First-principles data

Task: estimate the r²SCAN+rVV10 result for Sr/W co-doped tetragonal HfO2 (P42/nmc) with 6.25% Sr and 6.25% W on the cation sites (stress-free, Hf28Sr2W2O64 SQS supercell, one configuration) (remark: the tetragonal cell is distorted, and is tetragonal only on average).
Answer: mean Born effective charge of Sr 2.61 e, mean Born effective charge of Hf 5.26 e, mean Born effective charge of W 6.22 e and mean Born effective charge of O -2.58 e